Task: estimate the PBEsol result for fergusonite NbYO4.
Answer: mean interatomic distance between yttrium and its 8 nearest neighbouring atoms 2.342 Å

Task: estimate the PBEsol result for Sc2YLaO6 (Pmn2_1).
Answer: mean interatomic distance between yttrium and its 8 nearest neighbouring atoms 2.484 Å

Q: What does r²SCAN give for NbTaY2O8 (P2)?
A: The mean interatomic distance between yttrium and its 8 nearest neighbouring atoms is 2.367 Å.

Q: What does LDA give for M'-type TaYO4?
A: The mean interatomic distance between yttrium and its 8 nearest neighbouring atoms is 2.327 Å.